V_O near the a-ZrO2/a-Al2O3 interface, in the amorphous Al2O3, 0.9 Å away from interface 1 by TASK (remark: one site in one model; a metastable level in HSE06; includes a wider rearrangement of the stack; a lower structure may be missing; the same calculation in HSE06 missed its lab check) => ε(+2/+1) − E_VBM, a-ZrO2 3.59 eV